Simulation summary

ZnCdC2O6 (space group R-3) by PBE+D3(BJ) (remark: doubtful: it includes the strain energy of another functional's geometry) => mixing energy relative to CdCO3 and ZnCO3 in the R-3c structure -0.259 meV atom⁻¹